Crystal; Space group; Functional; Remark; Result
PdLaAsO; P4/nmm; DFT-r2SCAN; -; "wavelength (dip in reflectance) 700 nm; reflectance (dip in reflectance) 12 %"
La2Y3Ni2; C2/m; DFT-r2SCAN; metallic, and in good metals electrons carry most of the heat; "bulk over shear modulus 2.04; longitudinal sound speed 3.42 km/s; transverse sound speed 1.86 km/s; mean sound speed 2.08 km/s; Debye temperature 206 K; minimum lattice thermal conductivity 0.44 W/(m K)"
NbCa₆O₈; Fm3̄m; DFT-r2SCAN; -; bulk modulus 110 GPa
SnNi₂Ca; R3̄m; DFT-r2SCAN; -; energy of formation -0.33 eV per atom